At the rev-vdW-DF2 level, CH3CH2I* → C2H5* + I* on Ru(0001) with 3.1 nm⁻² of preadsorbed N,N'-dimethylacetamidinate (1.59 nm² cell, Me-amd: N,N'-dimethylacetamidinate) (remark: this method missed its lab check on clean surfaces' barriers; the clean surface's cell may differ in width) shows a ΔEa,app (covered − clean), with gas-phase reference states of 1.02 eV.